We ran HSE06 + spin-orbit coupling on positive charge carriers (holes) in double half-Heusler Ti2Ni2InSb and found that its thermopower S with 1e+18 carriers/cm³ at 900 K is -144 μV/K, its thermopower S with 1e+19 carriers/cm³ at 900 K is 14 μV/K, its thermopower S with 1e+20 carriers/cm³ at 900 K is 362 μV/K and its thermopower S with 1e+21 carriers/cm³ at 900 K is 198 μV/K.
When electrons in Li3TbBi2 [P-3m1] is calculated with r2SCAN + spin-orbit coupling (remark: The undoped crystal's own electrons and holes change the coefficient by 10 μV/K or more up to 10²¹ per cm³ at 300 K, up to 10²¹ at 600 K and up to 10²¹ at 900 K, and the second set's often at heavier doping and lower temperature too. Those values hang on the overlap, and on giving electrons and holes the same relaxation time. r2SCAN can close a real gap. In the DFT code and without spin-orbit coupling, HSE06 gives these bands a gap of 0.02 eV), the thermopower S with 1e+18 carriers/cm³ at 600 K is -24 μV/K, the thermopower S with 1e+19 carriers/cm³ at 600 K is -26 μV/K, the thermopower S with 1e+20 carriers/cm³ at 600 K is -37 μV/K and the thermopower S with 1e+21 carriers/cm³ at 600 K is -67 μV/K.